Compound; Symmetry; System; Theory; Remark; CQ(⁹¹Zr) [MHz]; Nuclear quadrupole coupling asymmetry η; net spin within the atom's Voronoi cell [electrons]; PAW-sphere s spin population of the atom [electrons]; l = 1 component of the spin population in the atom's PAW sphere [electrons]; Nd↑ − Nd↓ in the atom's PAW sphere [electrons]
monoclinic ZrO2; P21/c; Ta on Zr's site next to interstitial O, charge 0, spin 1/2, about C1 symmetry, nucleus: Zr with 8 O at 2.05 to 2.39 Å, 2.19 Å from the atom with the most spin; HSE06; this charge is never the stable one; 21.5; 0.61; -0.015; -0.003; -0.001; -0.011